With r2SCAN+rVV10 shifted to the HSE06 gap, we obtain for Cs₃AgO₂ (space group Pnnm) a refractive index in the long-wavelength limit of 1.93, a high-frequency dielectric constant ε∞ of 3.73, an index of refraction n for 589 nm light of 2.01, a Δn(λ → ∞) of 0.021, an optical birefringence at 589 nm of 0.025 and a V-number of 15.

With DFT (r2SCAN), we obtain for Mg₂Pd₃Ag (space group P3̄m1) an optical reflectivity R at 450 nm of 55 %, an optical reflectivity R at 550 nm of 59 %, an optical reflectivity R at 633 nm of 61 % and an optical reflectivity R at 650 nm of 62 %.

With DFT (r2SCAN), we obtain for Zr₃Pd₄Bi₂Sb₂ (space group I4̄2m) an electron effective mass mn* (density of states) of 0.39 m0, a conduction band effective density of states Nc at room temperature of 6.2e+18 per cm³, an energy separation between the two lowest conduction bands of 0.16 eV, a hole effective mass of 0.56 m0, a density-of-states mass md* for holes of 1.7 m0 and an effective density of states for holes at room temperature of 5.4e+19 per cm³.

Calculations on FeGeO (space group Amm2) with DFT (r2SCAN) yield an enthalpy of formation of -0.66 eV atom⁻¹.

With DFT (r2SCAN), we obtain for RbNpN₂ (space group C2/m) a total magnetic moment per atom of 0.50 μB per atom.

With DFT (r2SCAN), we obtain for Rb₂PrGdO₄ (space group P3̄m1) (remark: 4f levels left out) an energy above the convex hull of 9 meV atom⁻¹, a theoretical density of 5.99 g/cc and a M_tot (excl. Pr 4f) of 0.00 μB per formula unit.

Calculations on TlFeBr₃ (space group Pnma) with r2SCAN+U+rVV10 yield a compression modulus of 28 GPa.

With DFT (r2SCAN), we obtain for V₅Mo₄Rh (space group P4/mmm) an ε″ (interband, 3 eV) of 24 and an ε″ (interband, 5 eV) of 15.